Crystal & System & Method & Remark & Result \\
\hline
a-HfO2 with an OH site density of 6.7 sites/nm² & reaction [C6H6N]* + HfI4 → I* + [C6H6N]HfI3 at a full inhibitor layer of aniline (bound by aniline + OH* → C6H6N* + H2O; 4.2 per nm²), A = 1.19 nm² per cell & HSE06-D3(BJ)//r2SCAN+rVV10 & not checked against measurements; from a constrained structure, not a true saddle; one patch of a glass that a learned potential made & transition-state energy (relative to the separated reactants) 0.49 eV; activation barrier (from the adsorbed state) 1.34 eV \\
bare Ru(0001) & reaction [C2H3O2]* + Ru(C6H6)(chd) → [C2H3O2]Ru(C6H6)* + chd (Ru(C6H6)(chd) = (benzene)(1,3-cyclohexadiene)ruthenium) at a full inhibitor layer of acetic acid (bound by AcOH → C2H3O2* + ½ H2; 7.6 per nm²), 1.57 nm² cell & optB88-vdW//r2SCAN+rVV10 & not checked against measurements; from a constrained structure, not a true saddle; the true top may be higher & transition-state energy (relative to the separated reactants) 2.42 eV; activation barrier (from the adsorbed state) 2.95 eV \\
methylated a-SiO2 slab modeling SiOCH, bearing 2.8 Si-CH3 groups and 1.4 OH groups per nm² & reaction Ru(tmm)(CO)3 → Ru(tmm)(CO)2* + CO (Ru(tmm)(CO)3 = tricarbonyl(trimethylenemethane)ruthenium) at a full inhibitor layer of butyltrihydroxysilane (bound by Si(nBu)(OH)3 → SiC4H11O3* + H*; 2.8 per nm²), less one molecule per cell,, A = 1.45 nm² per cell & r2SCAN+rVV10 & not checked against measurements; from a constrained structure, not a true saddle; one patch of a glass that a learned potential made; the slab may have a lower form & transition-state energy (relative to the separated reactants) 1.31 eV; activation barrier (from the adsorbed state) 2.12 eV; shift of the transition-state energy by the inhibitor (inhibited less uninhibited surface, each at its best site) 0.11 eV \\
a-Al2O3 with an OH site density of 7.2 sites/nm² & reaction O-H* + Ru(cymene)(chd) → O-Ru(chd)(cymene·H)* (Ru(cymene)(chd) = (1,3-cyclohexadiene)(p-cymene)ruthenium), A = 1.11 nm² per cell & ωB97M-V//r2SCAN+rVV10 & r2SCAN+rVV10 missed its lab check on barriers; a lower path may exist; an approximate top, which may be no true saddle; crowded by its periodic images; one patch of a glass that a learned potential made; the slab has a lower form & transition-state energy (relative to the separated reactants) 0.91 eV \\
amorphous Si3N4 with 4.3 NH2 and 4.3 NH per nm² & reaction [C6H5S]* + Mo(CO)6 → [C6H5S]Mo(CO)5* + CO at a full inhibitor layer of benzenethiol (bound by PhSH + NH2* → C6H5S* + NH3; 3.4 per nm²), 1.16 nm² cell & HSE06-D3(BJ)//r2SCAN+rVV10 & not checked against measurements; an unconfirmed saddle; its edge-sharing tetrahedra may be unusually reactive; one patch of a glass that a learned potential made; the slab has a lower form & transition-state energy (relative to the separated reactants) 2.36 eV; activation barrier (from the adsorbed state) 2.87 eV \\
bare W(110) surface & reaction [C2H6N]* + AlMe3 → Me* + [C2H6N]AlMe2 (AlMe3 = trimethylaluminium) at a full inhibitor layer of bis(dimethylamino)dimethylsilane (bound by SiMe2(NMe2)2 → SiC4H12N* + C2H6N*; 1.3 per nm²), A = 1.48 nm² per cell & rev-vdW-DF2//r2SCAN+rVV10 & not checked against measurements; from a constrained structure, not a true saddle & transition-state energy (relative to the separated reactants) -0.62 eV \\
bare TiN(100) & reaction RuO4 → RuO3* + O* at a full inhibitor layer of 1,2,4-triazole (bound by triazole → C2H2N3* + ½ H2; 5.6 per nm²), 1.78 nm² cell & r2SCAN+rVV10 & not checked against measurements; from a constrained structure, not a true saddle; the top may be a constrained point on the way into the layer & transition-state energy (relative to the separated reactants) 0.51 eV; shift of the transition-state energy by the inhibitor (inhibited less uninhibited surface, each at its best site) 7.50 eV \\